Simulation summary

[RPBE at r²SCAN's lattice] zinc-blende SiGe in F-43m, N on Si's site, an ordered alloy, charge +1, Td symmetry: average N–Ge bond length (4 bonds of the defect N, 64-site supercell, single k-point) = 2.147 Å
[GGA-PBEsol] diamond-cubic Ge in Fd-3m, substitutional nitrogen dopant (NGe), at the experimental lattice parameter, q = 0, point group T_d (remark: the cell may be too small; may depend on the cell's size and k-points): ⟨d(N–Ge)⟩ over 4 Ge neighbors of the defect N = 2.125 Å